First-principles data

Formula  System  Functional  Mean distance from P to 4 C neighbours (for the defect's P) [Å]
4H-silicon carbide  P–Al defect pair (P_Si–Al_Si), 4H polytype, 0 charge state, C1 symmetry  HSE06 at r²SCAN's lattice  1.814